Computed values

When Cu on the Si site (Cu_Si) in α-quartz SiO2 (charge 0, spin 3/2, about C2 symmetry, nucleus: Cu with 4 O at 1.78 to 1.79 Å, part of the defect and with the most spin) is calculated with r2SCAN on HSE06 geometries (remark: not checked against measurements), the e²Qq/h for ⁶³Cu is 5.39 MHz. We ran DD-PBE0 on HSE06 geometries on Cu on the Ga site (Cu_Ga) in monoclinic Ga2O3 (charge +1, spin 3/2, on the Ga site with 6 O at a mean 2.00 Å, about Cs symmetry, nucleus: Cu with 6 O at 1.94 to 2.03 Å, part of the defect and with the most spin) (remark: not checked against measurements) and found that its e²Qq/h for ⁶³Cu is -13.5 MHz. We ran HSE06 on a Cu substitutional (Cu_Si) in diamond cubic Si (#227) (charge +1, spin 1, about C3v symmetry, nucleus: Cu with 4 Si at 2.35 to 2.42 Å, part of the defect and with the most spin) (remark: not checked against measurements; the ground state is unsure; rough, as it's sensitive to the k-mesh) and found that its e²Qq/h for ⁶³Cu is -31.6 MHz and its asymmetry parameter η is 0.00. When a Cu substitutional (Cu_C) in cubic C (#227) (charge -1, spin 1, about C2v symmetry, nucleus: Cu with 8 C at 1.76 to 2.49 Å, part of the defect and with the most spin) is calculated with r2SCAN on HSE06 geometries (remark: not checked against measurements), the e²Qq/h for ⁶³Cu is 107 MHz.